Relaxed structures from a DFT study of these cases:
- solid Y(C13H28N3)3 (C13H28N3 has SMILES CC(C)N=C([N-]C(C)C)N(C(C)C)C(C)C); molecular crystal, hypothetical packing copied from the Ce analogue
- gaseous Y(C13H28N3)3 (C13H28N3 has SMILES CC(C)N=C([N-]C(C)C)N(C(C)C)C(C)C); hypothetical packing copied from the Ce analogue

They can include metastable forms, forms that only their symmetry keeps from distorting, and reference structures, such as a clean host or a free molecule. Many lattices were held, and may come from another functional.

The crystal (Y(C13H28N3)3), relaxed in rev-vdW-DF2 with the lattice free:
{"group": "P2_1/c", "cell": {"a": 13.112, "b": 19.643, "c": 18.604, "beta": 110.26}, "sites": [["C", "4e", 0.0117, 0.2164, 0.5113], ["C", "4e", 0.0336, 0.7366, 0.0732], ["C", "4e", 0.0346, 0.0146, 0.8327], ["C", "4e", 0.0492, 0.1248, 0.0477], ["C", "4e", 0.0517, 0.0446, 0.6148], ["C", "4e", 0.0787, 0.7194, 0.9537], ["C", "4e", 0.1153, 0.2078, 0.7633], ["C", "4e", 0.1202, 0.6357, 0.2965], ["C", "4e", 0.1292, 0.1763, 0.0352], ["C", "4e", 0.1341, 0.5097, 0.1578], ["C", "4e", 0.1548, 0.6651, 0.734], ["C", "4e", 0.1583, 0.0092, 0.8742], ["C", "4e", 0.159, 0.5576, 0.1011], ["C", "4e", 0.1673, 0.2431, 0.2219], ["C", "4e", 0.1851, 0.5261, 0.452], ["C", "4e", 0.1909, 0.0973, 0.4618], ["C", "4e", 0.196, 0.2136, 0.607], ["C", "4e", 0.2239, 0.5931, 0.3119], ["C", "4e", 0.2351, 0.6069, 0.7395], ["C", "4e", 0.2405, 0.1926, 0.2796], ["C", "4e", 0.2425, 0.1634, 0.5018], ["C", "4e", 0.246, 0.153, 0.0765], ["C", "4e", 0.2487, 0.5944, 0.6623], ["C", "4e", 0.2533, 0.5652, 0.8928], ["C", "4e", 0.2567, 0.0266, 0.784], ["C", "4e", 0.3192, 0.6257, 0.3763], ["C", "4e", 0.3425, 0.6103, 0.8827], ["C", "4e", 0.3428, 0.6807, 0.919], ["C", "4e", 0.3584, 0.17, 0.5004], ["C", "4e", 0.3902, 0.0756, 0.8998], ["C", "4e", 0.3909, 0.1454, 0.9367], ["C", "4e", 0.4122, 0.744, 0.1608], ["C", "4e", 0.4271, 0.73, 0.7415], ["C", "4e", 0.4408, 0.6134, 0.7909], ["C", "4e", 0.4518, 0.5302, 0.0861], ["C", "4e", 0.4773, 0.0041, 0.3349], ["C", "4e", 0.4816, 0.0542, 0.2729], ["C", "4e", 0.4936, 0.5538, 0.5908], ["C", "4e", 0.4983, 0.2218, 0.1983], ["H", "4e", 0.0022, 0.5434, 0.6316], ["H", "4e", 0.005, 0.0356, 0.179], ["H", "4e", 0.0166, 0.0417, 0.7779], ["H", "4e", 0.0233, 0.5215, 0.9251], ["H", "4e", 0.0274, 0.2319, 0.3986], ["H", "4e", 0.0295, 0.0771, 0.6554], ["H", "4e", 0.0357, 0.6391, 0.4835], ["H", "4e", 0.037, 0.1626, 0.514], ["H", "4e", 0.047, 0.7052, 0.8927], ["H", "4e", 0.051, 0.6156, 0.2487], ["H", "4e", 0.0595, 0.1723, 0.7224], ["H", "4e", 0.0606, 0.121, 0.1092], ["H", "4e", 0.0623, 0.0738, 0.0276], ["H", "4e", 0.0646, 0.7109, 0.5807], ["H", "4e", 0.0687, 0.2359, 0.7929], ["H", "4e", 0.075, 0.6531, 0.691], ["H", "4e", 0.0846, 0.5831, 0.0639], ["H", "4e", 0.088, 0.0774, 0.582], ["H", "4e", 0.0956, 0.6395, 0.3472], ["H", "4e", 0.0963, 0.5396, 0.1922], ["H", "4e", 0.1015, 0.2145, 0.1787], ["H", "4e", 0.1024, 0.7031, 0.1035], ["H", "4e", 0.1066, 0.0913, 0.46], ["H", "4e", 0.1145, 0.7293, 0.4583], ["H", "4e", 0.1169, 0.1763, 0.9728], ["H", "4e", 0.136, 0.688, 0.2814], ["H", "4e", 0.1419, 0.5002, 0.4855], ["H", "4e", 0.1423, 0.6736, 0.7888], ["H", "4e", 0.1447, 0.6837, 0.9837], ["H", "4e", 0.1589, 0.5796, 0.4462], ["H", "4e", 0.1689, 0.5812, 0.6197], ["H", "4e", 0.1713, 0.5865, 0.865], ["H", "4e", 0.1786, 0.1771, 0.8056], ["H", "4e", 0.1838, 0.7131, 0.7173], ["H", "4e", 0.1883, 0.0621, 0.8853], ["H", "4e", 0.1904, 0.0955, 0.4025], ["H", "4e", 0.1929, 0.5284, 0.0639], ["H", "4e", 0.1938, 0.1653, 0.3097], ["H", "4e", 0.194, 0.207, 0.47], ["H", "4e", 0.1975, 0.5599, 0.7522], ["H", "4e", 0.219, 0.5968, 0.131], ["H", "4e", 0.2382, 0.0533, 0.4928], ["H", "4e", 0.2458, 0.5955, 0.2598], ["H", "4e", 0.2545, 0.5134, 0.8706], ["H", "4e", 0.2587, 0.1034, 0.0533], ["H", "4e", 0.2632, 0.1469, 0.1384], ["H", "4e", 0.2655, 0.7079, 0.8919], ["H", "4e", 0.2665, 0.561, 0.9543], ["H", "4e", 0.2726, 0.5245, 0.4854], ["H", "4e", 0.2764, 0.1546, 0.2519], ["H", "4e", 0.2798, 0.6394, 0.6415], ["H", "4e", 0.303, 0.6301, 0.4303], ["H", "4e", 0.3046, 0.5517, 0.6653], ["H", "4e", 0.3052, 0.1891, 0.0686], ["H", "4e", 0.3076, 0.2199, 0.3228], ["H", "4e", 0.3081, 0.1616, 0.9313], ["H", "4e", 0.3343, 0.6774, 0.3592], ["H", "4e", 0.347, 0.729, 0.749], ["H", "4e", 0.3556, 0.6754, 0.9807], ["H", "4e", 0.3578, 0.0376, 0.9301], ["H", "4e", 0.36, 0.1647, 0.4418], ["H", "4e", 0.3607, 0.7218, 0.6159], ["H", "4e", 0.3676, 0.5369, 0.0846], ["H", "4e", 0.3746, 0.6929, 0.1516], ["H", "4e", 0.3919, 0.0016, 0.3327], ["H", "4e", 0.3936, 0.2199, 0.5229], ["H", "4e", 0.3939, 0.5956, 0.3871], ["H", "4e", 0.4088, 0.7124, 0.9136], ["H", "4e", 0.4102, 0.13, 0.5368], ["H", "4e", 0.4171, 0.2208, 0.2036], ["H", "4e", 0.4211, 0.5863, 0.915], ["H", "4e", 0.4251, 0.1841, 0.9084], ["H", "4e", 0.4263, 0.0385, 0.2158], ["H", "4e", 0.435, 0.5562, 0.2288], ["H", "4e", 0.4411, 0.1446, 0.998], ["H", "4e", 0.4423, 0.5528, 0.5297], ["H", "4e", 0.4505, 0.0057, 0.5403], ["H", "4e", 0.4578, 0.5897, 0.6211], ["H", "4e", 0.4582, 0.1057, 0.2847], ["H", "4e", 0.4696, 0.6695, 0.295], ["H", "4e", 0.4814, 0.5799, 0.0736], ["H", "4e", 0.4885, 0.2394, 0.1401], ["H", "4e", 0.4917, 0.7399, 0.1531], ["H", "4e", 0.4931, 0.5025, 0.6149], ["N", "4e", 0.1102, 0.2458, 0.0571], ["N", "4e", 0.2138, 0.5195, 0.3244], ["N", "4e", 0.2294, 0.2192, 0.6835], ["N", "4e", 0.2337, 0.0227, 0.7077], ["N", "4e", 0.2458, 0.1646, 0.5809], ["N", "4e", 0.3232, 0.0781, 0.8187], ["N", "4e", 0.3395, 0.616, 0.8025], ["N", "4e", 0.4744, 0.6617, 0.753], ["N", "4e", 0.4869, 0.0631, 0.6798], ["Y", "4e", 0.3426, 0.1186, 0.7039]]}

A free molecule (39 C, 84 H, 9 N and 1 Y atoms), relaxed in rev-vdW-DF2:
133
pbc="F F F"
H -2.836 -3.536 -0.523
H -3.681 -4.471 -1.783
H -2.874 -2.939 -2.197
H -1.571 -4.253 -4.043
H -2.422 -5.737 -3.537
H -0.646 -5.706 -3.587
H 1.438 -5.132 -3.365
H 2.851 -5.002 -2.285
H 2.002 -3.531 -2.826
H 0.155 -6.186 0.08
H 1.765 -6.524 -0.595
H 0.327 -6.733 -1.611
H 3.066 4.635 -2.81
H 3.78 3.93 -4.28
H 4.79 4.184 -2.847
H 5.43 1.623 -3.024
H 4.349 1.472 -4.43
H 4.112 0.42 -3.011
H 4.043 4.991 -0.687
H 4.322 4.598 1.027
H 2.698 4.39 0.32
H 5.902 1.636 -0.702
H 6.184 3.017 0.383
H 5.963 3.294 -1.352
H -1.64 3.768 2.223
H -3.086 4.804 2.344
H -2.972 3.576 1.061
H -5.266 2.651 1.895
H -5.276 3.9 3.167
H -5.447 2.186 3.606
H -5.175 0.028 3.776
H -4.228 -1.313 4.472
H -4.12 -0.954 2.73
H -2.276 1.707 5.631
H -3.143 0.24 6.138
H -4.058 1.634 5.536
H 0.863 0.177 -3.289
H 0.924 -0.851 -4.758
H 1.727 -1.379 -3.254
H -2.603 -1.372 -3.585
H -1.571 -0.891 -4.959
H -1.722 0.175 -3.536
H 1.839 -3.727 1.615
H 0.827 -4.194 3.007
H 1.196 -2.476 2.708
H -1.323 -1.906 2.678
H -1.619 -3.625 3.083
H -2.423 -2.883 1.672
H 0.24 3.986 0.262
H -1.231 3.236 -0.405
H -0.693 4.836 -1.004
H 0.282 2.536 -3.827
H -0.593 4.034 -3.404
H -1.225 2.45 -2.883
H 3.911 0.545 2.128
H 4.8 -0.95 1.724
H 3.063 -1.02 2.116
H 2.524 -2.173 -0.151
H 4.297 -2.207 -0.41
H 3.222 -1.489 -1.642
H 1.594 2.765 3.883
H 0.586 3.24 2.487
H 1.793 1.941 2.303
H -0.058 -0.562 4.487
H 1.14 0.605 5.108
H 1.454 -0.275 3.59
H -4.9 -0.768 -0.663
H -3.165 -0.908 -1.081
H -3.722 -1.331 0.556
H -3.768 2.818 -0.724
H -4.96 1.649 -1.352
H -3.252 1.543 -1.854
H -1.587 -5.552 -1.259
H 1.471 -4.118 -0.468
H 2.429 2.24 -3.16
H 3.891 2.239 0.659
H -3.162 3.13 4.082
H -2.118 -0.171 3.976
H -0.406 -2.609 -3.54
H -0.525 -4.281 0.905
H 1.387 3.749 -1.907
H 4.302 0.308 -0.364
H -0.747 1.829 4.028
H -4.312 1.043 0.994
N -0.318 -3.915 -1.483
N 3.236 2.288 -1.28
N -2.86 1.436 2.911
N -0.571 -1.51 -1.754
N -0.122 -2.3 0.318
N 0.866 1.809 -1.259
N 2.23 0.487 -0.016
N -0.634 0.813 2.188
N -2.246 0.963 0.605
C -2.801 -3.844 -1.578
C -1.536 -5.108 -3.349
C 1.86 -4.575 -2.514
C 0.774 -6.103 -0.826
C 3.785 3.888 -3.179
C 4.39 1.436 -3.329
C 3.775 4.292 0.119
C 5.625 2.681 -0.504
C -2.734 3.787 2.112
C -4.939 2.88 2.921
C -4.21 -0.5 3.727
C -3.131 1.054 5.398
C 0.844 -0.862 -3.658
C -1.659 -0.877 -3.86
C 0.966 -3.437 2.219
C -1.489 -2.91 2.254
C -0.35 3.846 -0.658
C -0.304 3.035 -3.04
C 3.839 -0.424 1.61
C 3.38 -1.612 -0.559
C 1.059 2.386 2.996
C 0.67 0.21 4.194
C -3.874 -0.634 -0.283
C -3.92 1.765 -1.005
C -1.535 -4.639 -1.886
C 0.947 -4.651 -1.279
C 3.418 2.469 -2.731
C 4.124 2.835 -0.238
C -3.41 2.795 3.055
C -3.029 0.448 3.997
C -0.45 -1.556 -3.208
C -0.299 -3.299 1.364
C 0.484 3.138 -1.73
C 3.485 -0.246 0.13
C 0.009 1.334 3.388
C -3.627 0.813 0.159
C -0.356 -2.583 -0.98
C 2.119 1.535 -0.854
C -1.921 1.092 1.9
Y -0.103 0.051 0.013

A free molecule (39 C, 84 H, 9 N and 1 Y atoms), relaxed in rev-vdW-DF2:
133
pbc="F F F"
H -2.807 -3.569 -0.525
H -3.638 -4.513 -1.789
H -2.843 -2.974 -2.201
H -1.518 -4.274 -4.04
H -2.359 -5.765 -3.539
H -0.583 -5.719 -3.579
H 1.5 -5.132 -3.34
H 2.904 -4.982 -2.251
H 2.042 -3.523 -2.802
H 0.202 -6.19 0.098
H 1.818 -6.515 -0.567
H 0.388 -6.738 -1.592
H 3.06 4.663 -2.774
H 3.809 3.972 -4.232
H 4.789 4.233 -2.78
H 5.465 1.683 -2.954
H 4.411 1.521 -4.378
H 4.163 0.462 -2.966
H 3.996 5.023 -0.632
H 4.251 4.628 1.085
H 2.641 4.404 0.351
H 5.894 1.689 -0.624
H 6.14 3.07 0.471
H 5.948 3.35 -1.268
H -1.69 3.752 2.159
H -3.138 4.784 2.288
H -3.032 3.548 1.011
H -5.309 2.605 1.869
H -5.32 3.876 3.119
H -5.478 2.169 3.588
H -5.201 0.009 3.743
H -4.251 -1.324 4.452
H -4.139 -0.977 2.708
H -4.096 1.624 5.5
H -2.315 1.711 5.596
H -3.171 0.24 6.11
H 0.878 0.173 -3.294
H 0.966 -0.862 -4.756
H 1.763 -1.37 -3.242
H -1.524 -0.944 -4.98
H -1.705 0.131 -3.569
H -2.562 -1.429 -3.613
H 1.85 -3.694 1.64
H 0.831 -4.176 3.023
H 1.18 -2.453 2.727
H -1.339 -1.905 2.665
H -1.622 -3.624 3.079
H -2.421 -2.899 1.656
H 0.186 3.978 0.244
H -1.265 3.217 -0.453
H -0.728 4.823 -1.039
H 0.323 2.535 -3.845
H -0.578 4.021 -3.436
H -1.2 2.429 -2.93
H 3.872 0.556 2.166
H 4.776 -0.932 1.766
H 3.033 -1.014 2.13
H 2.541 -2.155 -0.157
H 4.318 -2.174 -0.386
H 3.259 -1.453 -1.63
H 1.541 2.794 3.878
H 0.543 3.255 2.47
H 1.761 1.966 2.303
H -0.088 -0.544 4.48
H 1.094 0.636 5.108
H 1.43 -0.248 3.597
H -4.896 -0.812 -0.692
H -3.157 -0.951 -1.093
H -3.726 -1.354 0.545
H -3.774 2.776 -0.793
H -4.954 1.594 -1.418
H -3.239 1.487 -1.899
H -1.536 -5.574 -1.257
H 1.502 -4.112 -0.444
H 2.459 2.261 -3.142
H 3.852 2.265 0.702
H -3.195 3.124 4.037
H -2.144 -0.176 3.951
H -0.348 -2.633 -3.538
H -0.502 -4.281 0.912
H 1.377 3.757 -1.903
H 4.303 0.342 -0.32
H -0.793 1.84 4.004
H -4.328 1.024 0.945
N -0.281 -3.926 -1.472
N 3.23 2.315 -1.247
N -2.894 1.422 2.876
N -0.546 -1.524 -1.762
N -0.112 -2.3 0.319
N 0.866 1.811 -1.266
N 2.224 0.5 -0.004
N -0.656 0.816 2.171
N -2.258 0.944 0.576
C -2.764 -3.877 -1.581
C -1.48 -5.128 -3.346
C 1.91 -4.568 -2.488
C 0.826 -6.103 -0.805
C 3.794 3.927 -3.132
C 4.433 1.483 -3.277
C 3.723 4.319 0.168
C 5.602 2.731 -0.428
C -2.785 3.767 2.058
C -4.978 2.854 2.889
C -4.235 -0.516 3.701
C -3.165 1.051 5.366
C 0.876 -0.868 -3.656
C -1.623 -0.923 -3.883
C 0.968 -3.416 2.237
C -1.492 -2.913 2.246
C -0.384 3.835 -0.688
C -0.284 3.026 -3.068
C 3.814 -0.41 1.64
C 3.4 -1.584 -0.546
C 1.018 2.407 2.987
C 0.636 0.233 4.19
C -3.873 -0.669 -0.304
C -3.919 1.719 -1.061
C -1.49 -4.66 -1.882
C 0.989 -4.65 -1.258
C 3.436 2.502 -2.694
C 4.094 2.867 -0.188
C -3.448 2.779 3.014
C -3.059 0.438 3.967
C -0.411 -1.579 -3.214
C -0.29 -3.295 1.369
C 0.478 3.135 -1.744
C 3.483 -0.223 0.157
C -0.027 1.348 3.374
C -3.634 0.785 0.119
C -0.331 -2.591 -0.979
C 2.115 1.548 -0.842
C -1.943 1.082 1.873
Y -0.104 0.049 0.002
